{"formula": "Ga3MnO6", "sg": "P1", "xc": "r²SCAN+U", "density ρ [g/cc]": 6.08, "signed distance to the hull of all other phases (positive above) [meV per atom]": 42}
{"formula": "Cu3Be2B6O14", "sg": "P-43m", "xc": "r²SCAN+U", "density ρ [g/cc]": 4.20, "signed distance to the hull of all other phases (positive above) [meV per atom]": 218}
{"formula": "Pb5As2", "sg": "R-3m", "xc": "optB86b-vdW", "density ρ [g/cc]": 9.84, "density of states at the Fermi level [per eV per atom]": 0.443}
{"formula": "Fe2MgAs2", "sg": "P2/c", "xc": "r²SCAN", "density ρ [g/cc]": 5.34, "signed distance to the hull of all other phases (positive above) [meV per atom]": 78, "E_coh [eV atom⁻¹]": 3.60, "density of states at the Fermi level [per eV per atom]": 0.29}
{"formula": "V3Ca5O13", "sg": "P6_3/m", "xc": "r²SCAN", "density ρ [g/cc]": 3.21, "signed distance to the hull of all other phases (positive above) [meV per atom]": 9, "E_coh [eV atom⁻¹]": 5.94}
{"formula": "InZr2Se4", "sg": "P2/m", "xc": "r²SCAN+rVV10", "density ρ [g/cc]": 5.22, "signed distance to the hull of all other phases (positive above) [meV per atom]": 40, "E_coh [eV atom⁻¹]": 4.94, "density of states at the Fermi level [per eV per atom]": 0.36}
{"formula": "TmCaNaS3", "sg": "C2/m", "xc": "r²SCAN+rVV10", "density ρ [g/cc]": 4.15, "signed distance to the hull of all other phases (positive above) [meV per atom]": 6}
{"formula": "HfZrOs2Sb2", "sg": "P-4m2", "xc": "r²SCAN", "density ρ [g/cc]": 11.69, "E_coh [eV atom⁻¹]": 6.01, "density of states at the Fermi level [per eV per atom]": 1.203}
{"formula": "IrCo3Ge3Sb6Te3", "sg": "R-3", "xc": "r²SCAN", "density ρ [g/cc]": 7.79, "signed distance to the hull of all other phases (positive above) [meV per atom]": 8, "E_coh [eV atom⁻¹]": 3.64}
{"formula": "Al3ZnPd4", "sg": "I4/mmm", "xc": "r²SCAN", "density ρ [g/cc]": 8.40, "signed distance to the hull of all other phases (positive above) [meV per atom]": 22, "E_coh [eV atom⁻¹]": 4.40, "density of states at the Fermi level [per eV per atom]": 0.32}
{"formula": "ZnB4N4", "sg": "P-6m2", "xc": "r²SCAN+rVV10", "density ρ [g/cc]": 3.09, "signed distance to the hull of all other phases (positive above) [meV per atom]": 37, "E_coh [eV atom⁻¹]": 6.34, "density of states at the Fermi level [per eV per atom]": 0.04}
{"formula": "AuIrDy2", "sg": "Fm-3m", "xc": "r²SCAN", "density ρ [g/cc]": 14.02, "signed distance to the hull of all other phases (positive above) [meV per atom]": 37, "density of states at the Fermi level [per eV per atom]": 0.50}
{"formula": "ErRb5Br8", "sg": "C2/m", "xc": "r²SCAN+rVV10", "density ρ [g/cc]": 3.61, "signed distance to the hull of all other phases (positive above) [meV per atom]": 62}
{"formula": "LiNbO3-type InFeO3", "sg": "R3c", "xc": "r²SCAN+U", "density ρ [g/cc]": 6.40, "signed distance to the hull of all other phases (positive above) [meV per atom]": 35}
{"formula": "HfGeTe", "sg": "P4/nmm", "expt.": "density 9.88 g/cm³ (tetragonal, X-ray density)", "xc": "r²SCAN+D4", "density ρ [g/cc]": 9.88, "signed distance to the hull of all other phases (positive above) [meV per atom]": 22, "density of states at the Fermi level [per eV per atom]": 0.12}
{"formula": "Ta4Si2C5", "sg": "R-3m", "xc": "GGA-PBEsol", "density ρ [g/cc]": 11.29, "signed distance to the hull of all other phases (positive above) [meV per atom]": 211, "density of states at the Fermi level [per eV per atom]": 0.47}